crystal & case & method & Zr-O distance (bond to the leaving group) [Å] & Zr-F distance (new bond) [Å] & angle between the new bond and the bond to the leaving group [degrees] \\
\hline
third intermediate (INT3) in the aqueous HF cleavage of the Zr-O bond of Zr(OH)3-OZr(OH)3, a cluster model of ZrO2 & 4 further explicit waters, etchant at 1 mol/L, a path on which the metal first binds the new group; at this point: with the bond whole and a new group other than water on the metal & B3LYP-D4/C-PCM & 2.427 & 2.022 & 76 \\